Calculated properties

intermetallic Hf₅Pd₃ (P4/mmm), (110) surface plane, 11.4 Å thin film / r2SCAN meta-GGA / density of states N(E) averaged over approximately EF ± 0.2 eV: 0.782 states/eV per atom
intermetallic Pt₄NiAu (P4/mmm), (110) surface plane, 7.8 Å thin film / r2SCAN+rVV10 / density of states N(E) averaged over approximately EF ± 0.2 eV: 0.983 states/eV per atom / spin polarisation in the vicinity of the Fermi level: -29.59 % / highest spin moment of any atom: 1.158 Bohr magnetons
SrZrSb₂O₈ (Cmmm) / SevenNet-l3i5+D3(BJ) (machine-learned potential) / θD from elastic constants: 485.8 K
AsSeCl (C2/m) / HSE06+D3 / atomic volume: 25 A^3/atom